Simulation summary

According to PBEsol+DMFT, the Cu-Rh-Co-Ni compound Cu2RhCo4Ni [#123] has a calculated band gap of 0.00 eV. According to DFT-PBEsol, the Co-Ni compound Co3Ni5 [#123] (on the lattice of Co3Cu5) has a calculated band gap of 0.00 eV. According to DFT-HSE06, magnesium lanthanum indium silicide (Mg2LaInSi) [#107] has a calculated band gap of 0.00 eV. At the DFT-PBEsol level, the Co-Ni-Cu compound CoNi3Cu4 [#99] shows a calculated band gap of 0.00 eV. According to SCAN, PbSnSeTe [Amm2] (remark: doubtful: the gap is so narrow that the bands may be crossed or inverted) has a calculated band gap of 0.02 eV. According to PBEsol+DMFT, the Fe-Sn compound Fe3Sn [#194] (+0.5% biaxial strain in the (10-10) plane) has a calculated band gap of 0.00 eV. According to DFT-HSE06, sodium lanthanum chloride (Na3LaCl6) [#146] has a calculated band gap of 6.77 eV. At the GW (G0W0 from r²SCAN) level, sodium lithium scandium sulfide (NaLiSc2S4) [#156] (at 16 GPa) shows a calculated band gap of 2.48 eV.